Crystal  Space group  Case  lab value  Method  Result
Ru2P3  C2/m  -  -  r2SCAN+rVV10  density ρ 6.81 g/cm3; cohesive energy per atom 5.36 eV atom⁻¹; D(EF) 0.289 per eV per atom
monoclinic Pt2VSb3  No. 11  -  -  r2SCAN+rVV10  density ρ 10.62 g/cm3; energy relative to the most stable decomposition products 76 meV atom⁻¹; cohesive energy per atom 4.72 eV atom⁻¹; D(EF) 0.37 per eV per atom
tetragonal Ni2ScLi3  No. 123  -  -  r2SCAN meta-GGA  density ρ 3.30 g/cm3; energy relative to the most stable decomposition products 156 meV atom⁻¹; cohesive energy per atom 3.10 eV atom⁻¹; D(EF) 0.46 per eV per atom
hexagonal Cu3YSb3  No. 194  -  -  r2SCAN+rVV10  density ρ 6.98 g/cm3; energy relative to the most stable decomposition products 177 meV atom⁻¹; cohesive energy per atom 3.82 eV atom⁻¹; D(EF) 0.31 per eV per atom
trigonal TaAl2ZnS6  No. 156  -  -  r2SCAN+rVV10  density ρ 4.22 g/cm3; energy relative to the most stable decomposition products 151 meV atom⁻¹; cohesive energy per atom 4.66 eV atom⁻¹; D(EF) 0.29 per eV per atom
trigonal In2Rh3Y  No. 164  -  -  r2SCAN meta-GGA  density ρ 9.94 g/cm3; energy relative to the most stable decomposition products 11 meV atom⁻¹; cohesive energy per atom 4.92 eV atom⁻¹; D(EF) 0.30 per eV per atom
Ca5Bi6NiO12Cl6  Amm2  -  -  r2SCAN+rVV10  density ρ 5.91 g/cm3; energy relative to the most stable decomposition products 34 meV atom⁻¹; cohesive energy per atom 4.55 eV atom⁻¹
tetragonal MgCrC2O6  No. 140  -  -  r2SCAN+U+rVV10  density ρ 2.99 g/cm3; energy relative to the most stable decomposition products 227 meV atom⁻¹
tetragonal lithium iron arsenide  No. 129  -  -  r2SCAN meta-GGA  density ρ 4.84 g/cm3; energy relative to the most stable decomposition products -11 meV atom⁻¹; cohesive energy per atom 3.53 eV atom⁻¹; D(EF) 0.08 per eV per atom
tetragonal In3Ir12WB2  No. 115  -  -  r2SCAN meta-GGA  density ρ 18.32 g/cm3; cohesive energy per atom 6.51 eV atom⁻¹; D(EF) 0.29 per eV per atom
fluorite-type plumbic oxide  -  -  PbO2 (P42/mnm): cohesive energy = 232 kcal/mol; PbO2 (plattnerite (tetragonal), P42/mnm): density = 9.4 g/cm³  r2SCAN+rVV10  density ρ 10.67 g/cm3; energy relative to the most stable decomposition products 103 meV atom⁻¹; cohesive energy per atom 3.86 eV atom⁻¹; D(EF) 0.12 per eV per atom
Bi2CoTe5  C2  -  -  r2SCAN+rVV10  density ρ 7.42 g/cm3; energy relative to the most stable decomposition products 46 meV atom⁻¹; cohesive energy per atom 3.02 eV atom⁻¹; D(EF) 0.14 per eV per atom
monoclinic GeTeSe4  No. 8  -  -  r2SCAN+rVV10  density ρ 4.86 g/cm3; energy relative to the most stable decomposition products 50 meV atom⁻¹; cohesive energy per atom 3.00 eV atom⁻¹
triclinic Tc3Cu2Sr3O10  No. 2  -  -  r2SCAN+U  density ρ 6.28 g/cm3; energy relative to the most stable decomposition products 72 meV atom⁻¹
RhMo2Te4  P-1  -  -  r2SCAN+rVV10  density ρ 7.58 g/cm3; energy relative to the most stable decomposition products 24 meV atom⁻¹; cohesive energy per atom 4.30 eV atom⁻¹; D(EF) 0.14 per eV per atom
monoclinic Sn2GeAs4  No. 12  treated as non-magnetic  -  r2SCAN+rVV10  density ρ 5.45 g/cm3; cohesive energy per atom 3.37 eV atom⁻¹
orthorhombic SnFeMn  No. 63  -  -  r2SCAN meta-GGA  density ρ 7.95 g/cm3; cohesive energy per atom 3.62 eV atom⁻¹; D(EF) 0.453 per eV per atom
triclinic Cu3Mo  No. 2  -  -  r2SCAN meta-GGA  density ρ 9.47 g/cm3; energy relative to the most stable decomposition products 44 meV atom⁻¹; cohesive energy per atom 4.28 eV atom⁻¹
BeCdSn2As4  I-42m  -  -  r2SCAN+rVV10  density ρ 5.53 g/cm3; energy relative to the most stable decomposition products 10 meV atom⁻¹; cohesive energy per atom 3.26 eV atom⁻¹
orthorhombic Y4B3  No. 47  treated as non-magnetic  -  r2SCAN meta-GGA  density ρ 4.58 g/cm3; cohesive energy per atom 5.37 eV atom⁻¹; D(EF) 0.858 per eV per atom
hexagonal Ir3U2Si  No. 194  -  -  r2SCAN meta-GGA  density ρ 17.54 g/cm3; cohesive energy per atom 7.04 eV atom⁻¹; D(EF) 0.827 per eV per atom
tetragonal Ir2SiO6  No. 93  -  -  r2SCAN meta-GGA  density ρ 8.50 g/cm3; energy relative to the most stable decomposition products 303 meV atom⁻¹; cohesive energy per atom 5.33 eV atom⁻¹; D(EF) 0.27 per eV per atom
orthorhombic WMn2O5  No. 61  -  -  r2SCAN+U  density ρ 5.95 g/cm3; energy relative to the most stable decomposition products 18 meV atom⁻¹
LaGaO2  Cmcm  no spin  -  r2SCAN meta-GGA  density ρ 5.59 g/cm3; cohesive energy per atom 5.77 eV atom⁻¹; D(EF) 0.188 per eV per atom
CoCu  P-6m2  -  -  r2SCAN meta-GGA  density ρ 9.04 g/cm3; energy relative to the most stable decomposition products 127 meV atom⁻¹; cohesive energy per atom 4.18 eV atom⁻¹; D(EF) 0.49 per eV per atom
MnGeS3  C222  -  -  r2SCAN+rVV10  density ρ 3.38 g/cm3; energy relative to the most stable decomposition products 33 meV atom⁻¹; cohesive energy per atom 4.01 eV atom⁻¹
monoclinic Hf2CO2  No. 11  -  -  r2SCAN+rVV10  density ρ 11.28 g/cm3; energy relative to the most stable decomposition products 60 meV atom⁻¹; cohesive energy per atom 8.06 eV atom⁻¹; D(EF) 0.04 per eV per atom
rhombohedral HfLi2TeO6  No. 146  -  -  r2SCAN+rVV10  density ρ 6.58 g/cm3; energy relative to the most stable decomposition products -11 meV atom⁻¹; cohesive energy per atom 5.33 eV atom⁻¹
Si4CN4  Pna21  no spin  -  r2SCAN meta-GGA  density ρ 3.14 g/cm3; cohesive energy per atom 6.06 eV atom⁻¹
FeGa2Sn  Pm  -  -  r2SCAN meta-GGA  density ρ 6.37 g/cm3; energy relative to the most stable decomposition products 85 meV atom⁻¹; cohesive energy per atom 3.40 eV atom⁻¹; D(EF) 0.27 per eV per atom
VRh2Ir  P4/mmm  -  -  r2SCAN meta-GGA  density ρ 13.75 g/cm3; energy relative to the most stable decomposition products 11 meV atom⁻¹; cohesive energy per atom 6.13 eV atom⁻¹; D(EF) 0.47 per eV per atom
monoclinic SrAlO5As  No. 15  -  -  r2SCAN+rVV10  density ρ 4.69 g/cm3; cohesive energy per atom 5.48 eV atom⁻¹